First-principles data

Within DFT-HSE06, neutral antisite Li on the Na sublattice in LiNa2O4Sb (P-6m2, #187) (-1% biaxial epitaxial strain on (0001) (ordered-phase indexing), 32-atom simulation cell) is found to have a calculated gap between filled and empty levels of 0.000 eV. Se substituting for P (site 1 of 3) in In4Ga2P3As3 (P3m1) (16.7% Se) was studied in DFT-PBEsol, where its calculated gap between filled and empty levels equals 0.000 eV. Within DFT-r2SCAN, Cd2HgS2Te (P3m1) is found to have a calculated gap between filled and empty levels of 0.000 eV. Within rev-vdW-DF2, substitutional Mg on the In site (next to 1 In and 3 S) in Ga2In2STe3 (P3m1, #156) (x_Mg = 25%) is found to have a calculated gap between filled and empty levels of 0.000 eV. Ga substituting for Sn in chalcopyrite CdSnAs2 (I-42d) (1 in 8) was studied in DFT-PBEsol, where its calculated gap between filled and empty levels equals 0.000 eV. In substituting for Cd (site 3 of 5) in Cd5Se2Te3 (Cm) (1 in 15) was studied in WC, where its calculated gap between filled and empty levels equals 0.000 eV. Within DFT (LDA), Bi substituting for Ge in Ge3N4 (I-43d) (16.7% Bi) is found to have a calculated gap between filled and empty levels of 0.000 eV. Within WC, a neutral vacant N site (site 9 of 16) in GeN4Si2 (P1, #1) (28-atom simulation cell) is found to have a calculated gap between filled and empty levels of 0.000 eV.